HfZrNb2N4 (P3m1), (11-20) surface, 6.1 Å film; PET-MAD-S 1.6 (machine-learned potential); surface energy per unit area: 2.67 J/m²
MgLaPdAg (R3m, no. 160), (11-20) surface plane, 7.0 Å thick film; r2SCAN meta-GGA; surface energy per unit area: 0.95 J/m²
NbMoGe₄ (C2/m, no. 12), (110) surface plane, 9.3 Å thick film; SCAN+rVV10 (remark: doubtful: it includes the strain energy of another functional's geometry); surface energy per unit area: 2.04 J/m²
Ta₄Pd (Fmmm, no. 69), (010) surface plane, 9.0 Å thick film; HSE06 hybrid DFT (remark: doubtful: it includes the strain energy of another functional's geometry); surface energy per unit area: 2.43 J/m²
AuCu3-type YPd₃, (111) surface plane, 11.7 Å thick film; PET-OMAD-S (machine-learned potential); surface energy per unit area: 1.41 J/m²
Cd₄ZnS₄Se (Imm2, no. 44), (010) surface plane, 8.1 Å thick film; Stillinger-Weber (force field); surface energy per unit area: 0.92 J/m²
Ti₂VC₃ (I4/mmm, no. 139), (100) surface plane, 6.0 Å thick film; r2SCAN meta-GGA; surface energy per unit area: 3.53 J/m²
InGa₄P₄Sb (Imm2, no. 44), (100) surface plane, 6.0 Å thick film; WC (remark: doubtful: it includes the strain energy of another functional's geometry); surface energy per unit area: 0.76 J/m²
Ti₂NbC (C2/m, no. 12), (010) surface plane, 10.6 Å thick film; r2SCAN meta-GGA; surface energy per unit area: 2.65 J/m²
α-cristobalite silicon(IV) oxide (P4₁2₁2, no. 92), (001) surface plane, 12.3 Å thick film; BKS (force field); surface energy per unit area: 3.12 J/m² [lab value: SiO2 (phase not stated): mean surface energy 0.287 J/m² (surface free energy in vacuo)]
BaMg (P4/mmm, no. 123), (110) surface plane, 12.2 Å thick film; DFT-LDA; surface energy per unit area: 0.67 J/m²
IrAl3 (Pnma), (110) surface, 7.8 Å film; r2SCAN meta-GGA (remark: doubtful); surface energy per unit area: 1.49 J/m²
Zn₂NBr (Pna2₁, no. 33), (100) surface plane, 12.4 Å thick film; HISS+SOC (remark: doubtful: it includes the strain energy of another functional's geometry); surface energy per unit area: 0.71 J/m²
V₂Pd₅ (C2/c, no. 15), (001) surface plane, 10.4 Å thick film; PET-OMat-S (machine-learned potential); surface energy per unit area: 1.84 J/m²
CaIr2In7 (I4/mmm), (100) surface, 9.1 Å film; optB88-vdW (remark: doubtful: it includes the strain energy of another functional's geometry); surface energy per unit area: 0.86 J/m²
TaNbSn (I4mm, no. 107), (100) surface plane, 5.3 Å thick film; HISS+SOC (remark: doubtful: it includes the strain energy of another functional's geometry); surface energy per unit area: 2.50 J/m²
LaNiRuGe2 (I-4m2), (100) surface, 12.2 Å film; SevenNet-l3i5 (machine-learned potential); surface energy per unit area: 1.12 J/m²
rocksalt uranium monoantimonide, (001) surface plane, 9.1 Å thick film; DFT (PBEsol); surface energy per unit area: 0.88 J/m²
NbMo5 (C2/m), (010) surface, 6.7 Å film; HSE06 hybrid DFT (remark: doubtful: it includes the strain energy of another functional's geometry); surface energy per unit area: 3.28 J/m²
aluminum(III) oxide (P2₁/c, no. 14), (010) surface plane, 12.0 Å thick film; mBEEF (remark: doubtful: it includes the strain energy of another functional's geometry); surface energy per unit area: 1.17 J/m² [lab value: Al2O3 (phase not stated): mean surface energy 0.905 J/m² (face)]
RhCo (P-3m1), (10-10) surface, 11.3 Å film; HISS (remark: doubtful: it includes the strain energy of another functional's geometry); surface energy per unit area: 2.00 J/m²
W2Si3Ge (Amm2), (010) surface, 9.1 Å film; optB88-vdW (remark: doubtful: it includes the strain energy of another functional's geometry); surface energy per unit area: 2.10 J/m²
Pd₄AuCu (P4/mmm, no. 123), (110) surface plane, 11.7 Å thick film; WC (remark: doubtful: it includes the strain energy of another functional's geometry); surface energy per unit area: 1.89 J/m²
Sc6C2Bi3 (I4/mmm), (101) surface, 13.0 Å film; PET-OMat-S (machine-learned potential); surface energy per unit area: 0.81 J/m²